Simulation summary

[HSE06 with spin-orbit coupling where it matters, at 300 K] Pb2I3Cl in No. 31, carriers: electrons: electron density-of-states effective mass (HSE06) = 1.43 m_e
[r²SCAN] YMg3Rh in P21/m: formation energy per atom = -0.38 eV/atom
[GGA-PBEsol] Ba2Pd(100) slab in No. 136: work function φ = 2.11 eV
[HSE06] NdTa7O19 in No. 1: formation energy per atom = -3.02 eV/atom
[HSE06] CsZnInTe3 in C2/c: theoretical Eg (direct) = 2.17 eV
[HSE06, with r2SCAN's spin-orbit correction] AgBO2 in No. 9: theoretical photodiode Eg = 2.76 eV
[r²SCAN] CuBe2AlTe4 in No. 82: formation energy per atom = -0.43 eV/atom
[a learned potential, on a structure that the potential relaxed and DFT didn't] BaHg3Te4 in No. 121: MLIP-relaxed volume (no DFT relaxation) = 32.85 Å^3/atom, energy of formation ΔEf from a machine-learned interatomic potential at the geometry optimized with that potential rather than DFT = -0.566 eV/atom, machine-learned force field energy above the hull of competing phases (MLFF-optimised geometry, not optimised by DFT) = 105 meV/atom
[r²SCAN] Li2IrAs in No. 216: total magnetic moment per atom = 0.00 μB/atom
[r2SCAN+rVV10] ZnInSbTe in Cc, (010) surface: surface energy = 0.47 J/m^2
[GGA-PBEsol] LiGa3 in No. 136: total magnetic moment per atom = 0.00 μB/atom
[HSE06] MgCoCrS4 in No. 74: theoretical energy gap = 1.94 eV
[r²SCAN] MgBeO2 in No. 122, temperature: 300: c-axis phonon thermal conductivity κph at T = 300 K (Boltzmann transport equation, r²SCAN meta-GGA) = 30.05 W m⁻¹ K⁻¹
[GGA-PBEsol] CaCeNb2O8 in No. 5: volume = 12.3 Å^3/atom
[HSE06] Pb3BiAuS5 in No. 160: theoretical energy gap = 0.95 eV
[r2SCAN+U] Bi5V3O15 in No. 1: density = 7.42 g cm⁻³, energy relative to competing phases = 13 meV/atom